Simulation summary

Formula  Case  Functional  Remark  Ga 2p core-level shift (CLS) from the mean Ga binding energy in the pristine film [eV]
amorphous-phase Ga$_{2}$O$_{3}$  Ga atom (neighbours O at 1.87, 1.87 and 1.87 Å; H at 1.52 Å; nearest metal Ga at 2.94 Å; 1.52 Å from the defect) at an O vacancy holding one H (charge -1; as H on metal; the missing O was bonded to 3 Ga; nearest metals Ga at 1.6 Å, Ga at 1.9 Å, Ga at 2.1 Å, Ga at 3.2 Å and Ga at 3.4 Å)  r²SCAN ΔSCF  not checked against measurements; a learned potential made the glass; metals trap two of the electrons; without the cell's charged background, about 0.2 eV higher per unit of positive charge  -0.26